Calculated properties

Q: What does r2SCAN+rVV10 give for Mn on free-standing pristine graphene under +2% biaxial strain (tensile) (as-landed position, N_sheet = 72 with PBC)?
A: The vacuum level on the atom's side minus Fermi level is 3.77 eV.

Q: What does r²SCAN give for N(O)–V(In) in bixbyite In2O3 (In site with O coordination number 6 and average bond distance 2.19 Å, supercell moment 0 μB for charge +2, 1 μB for charge +1) (remark: it has rearranged away from the named sites; one charge is never the lowest (negative U); from an extrapolated curve; such barriers missed their lab check, and real ones can be far lower)?
A: The classical electron-capture energy barrier from the crossing of the configuration-coordinate curves, initial charge +2 is 0.27 eV and the activation barrier for capture of an electron at charge +2, Marcus model is 0.26 eV.

Q: What does HSE06 give for Ag(Zn)–Mg(Zn) in wurtzite ZnO (charge +1, spin 1, about C1 symmetry, nucleus: Zn with 4 O at 1.95 to 2.03 Å, 3.31 Å from the atom with the most spin) (remark: the isotropic part lacks core polarization)?
A: The a_iso(⁶⁷Zn) is -5.20 MHz and the Zn-67 anisotropic HFCC A_dip (A∥ = A_iso + 2A_dip) is -0.48 MHz.

Q: What does PBEsol on rescaled r2SCAN geometries give for the Ti_Rh-H_i pair in Rh in Fm-3m (1.90 Å pair in a 108-site cell, 3 host atoms common to both first shells, H–Rh coordination number 3) (remark: not checked against measurements)?
A: The binding energy (positive for attraction) is -0.314 eV.

Task: estimate the HSE06 result for a Ge dangling bond (backed by two Si and one Ge) near the interface of SiO2 on relaxed Si0.25Ge0.75(001) (1.4 Å into the Si0.25Ge0.75 from interface 1, total charge 0, reaction: Ge• + NH3 → Ge-NH2 + H) (remark: one path at one site in one model; the bonds that change differ from those named; the released atom ends up bonded, not free; an end point may not be fully relaxed; not checked against measurements).
Answer: transition-state energy, ETS, with the bare neutral dangling bond and NH3 in the gas phase as the energy zero 1.97 eV

Q: What does TASK on r2SCAN+rVV10 geometries give for HfS2 (P-3m1) with Nb on 4.17% of the Hf sites (6.2×10²⁰ cm⁻³) (bulk layered crystal, periodic array of neutral dopants, at the undoped r2SCAN+rVV10 lattice, site symmetry 2/m, no spin-orbit coupling) (remark: not checked against measurements; another form is close in energy, and other methods may prefer it; one dopant per cell can't show mixed charge states)?
A: The host-band free-carrier count per dopant is 0.00.

Q: What does r2SCAN ΔSCF give for an In atom (neighbours O at 2.10, 2.12, 2.20 and 2.22 Å; H at 1.83 Å; nearest metal In at 3.04 Å; 1.83 Å from the defect) at an O vacancy with one H 2.5 Å away (charge -1; as H on metal; the missing O was bonded to 3 In and 1 Zn; the metals nearest to the vacant site are In at 1.6 Å, In at 1.8 Å, Zn at 2.7 Å, In at 2.7 Å and In at 3.3 Å) in a-In–Ga–Zn–O with cation ratio In:Ga:Zn = 5:1:3 (remark: not checked against measurements; a learned potential made the glass; metals trap two of the electrons, and in HSE06 such forms are almost never as stable as charge +1; without the cell's charged background, about 0.2 eV higher per unit of positive charge)?
A: The ΔEB(In 3d) with respect to the pristine-film In average is -0.36 eV.

Q: What does PBEsol give for the band of the symmetric N-C stretch of CH3 bonded to N (mixed with the rock of CH3 bonded to N; one mode per cell) at the reacting site after the step SiMe3(NMe2) → SiMe3* + NMe2* on bare Al(111) surface (in-plane cell area of 1.1 nm²) (remark: not checked against measurements; the product may have lower forms)?
A: The IR band intensity per simulation cell (electric field along the surface normal) is 17 km/mol.